Simulation summary

hydroxylated (010) surface of β-Ga₂O₃ with OH densities of 5.8 nm⁻² (terminal) and 5.8 nm⁻² (bridging), F atom (in F5W; bonded to W; accepting an H bond from O; one of 4 alike) of the adsorbed product of the step O-H* + WF6 → O-WF5* + HF, adsorbate coverage of 0.73 per nm² by r²SCAN+rVV10 (remark: the product may have lower forms) => interatomic distance between bonded F and W atoms 1.87 angstrom, accepted H-bond length (H···acceptor, O donor) 1.93 angstrom, height along the surface normal, measured from the adsorbate-free slab's topmost heavy atom 1.1 angstrom